Calculated properties

| Formula | Case | Functional | Remark | Reaction energy E_rxn, non-interacting separate adsorbates [eV] |
|---|---|---|---|---|
| H2O(ads) → OH(ads) + H(ads) on Si-terminated PtSi(011), axes b < a < c, at an Si precoverage of 15.8 nm⁻² | slab area 1.58 × 10⁻¹⁴ cm² per cell | optB88-vdW//rev-vdW-DF2 | not checked against measurements; the surface itself rearranges; the layer rearranges into a lower form than its reference; an adsorbed state may be short-lived; the search may have missed a lower arrangement of the layer | -1.96 |
| reaction of adsorbed NiCl2 with adsorbed hydrogen to form adsorbed NiCl and adsorbed HCl on Ni/Si-terminated NiSi(111) carrying 2.6 preadsorbed H atoms per nm² | slab area 1.16 × 10⁻¹⁴ cm² per cell | r2SCAN+rVV10//rev-vdW-DF2 | this method puts whole depositions too far uphill; the layer rearranges into a higher form than its reference, and a lower one may exist; it may split as it lands | 1.19 |